compound; space group; method; result
InCu3O2; R-3m, no. 166; PBEsol; "elastic constant C33 85.05 GPa; elastic constant C44 4.54 GPa; ħω_p (directional average) 1.684 eV; basal-plane Drude plasma energy ħω_p 1.898 eV; c-axis Drude plasma frequency 1.142 eV; ρ0λ averaged over transport directions 91.21 10⁻¹⁶ Ω m²"
Ti3SSe3Te2; P3m1, no. 156; rVV10; "elastic constant C33 43.77 GPa; elastic constant C44 12.02 GPa; Poisson's ratio from the Hill-averaged bulk and shear moduli 0.257"